Simulation summary

| compound | space group | case | functional | remark | result |
|---|---|---|---|---|---|
| O4SnZr | Cmmm | (1,1) superlattice | SCAN | - | hole effective mass (harmonic mean over directions) 1.698 mₑ |
| Hg3ZnS2Te2 | P3m1 | - | SCAN | - | ΔEf -0.24 eV/atom |
| Y6Ga2CN | P4/mmm | 1 + 1 superlattice | r2SCAN | - | N(E) within ~0.4 eV of EF 0.299 states/eV per atom |
| ordered Ta0.5Nb0.5B2 | P6/mmm | (1,1) superlattice | HSE06 | doubtful | C12 133.4 GPa |
| B8 AlP | - | - | HSE06 | - | N(E) within ~0.4 eV of EF 0.124 states/eV per atom |
| Po2Bi2S | - | sheet, two layers, parallel, Po over Bi | PBEsol+D3 | - | VBM depth below vacuum 4.81 eV |
| TiCoPdIn | P4/nmm | - | v2-sregTM | - | N(E) within ~0.4 eV of EF 0.601 states/eV per atom; spin polarization near EF 18.17 %; maximum local spin moment 0.810 μB |
| FeGaMnNi4Si | P4mm | (2,2) superlattice | PBEsol+DMFT | - | largest paramagnetic-state d-shell local moment at long times 3.324 μB; largest instantaneous d-electron local moment 3.515 μB |
| BaCaOSnSr | Pmmm | (1,1) superlattice | MACE-MPA-0+D3(BJ) (machine-learned potential) | - | ΔEf -1.60 eV/atom |
| Cd2SeS | P3m1 | 3 + 3 superlattice | Stillinger-Weber (force field) | - | bulk elastic modulus 57 GPa |
| HfNi2Si2 | I4/mmm | - | PBEsol | - | ΔEf -0.83 eV/atom |
| Sr4RhAu | P4/mmm | 1 + 1 superlattice | rSCAN | doubtful: it includes the strain energy of another functional's geometry | ΔEf -0.37 eV/atom |
| SrCaMgH6 | P-3m1 | 2 + 2 superlattice | HSE06 | - | hole effective mass (harmonic mean over directions) 0.463 mₑ |
| Br2HSc | P6_3/mmc | - | PET-OMAD-S+D3(BJ) (machine-learned potential) | - | atomic volume 17.8 Å³ per atom |
| AsS2SbSc4 | R-3m | (2,2) superlattice | r2SCAN | - | atomic volume 20.2 Å³ per atom |
| FeKO3 | Pm-3m | - | r2SCAN | - | ΔEf -1.31 eV/atom |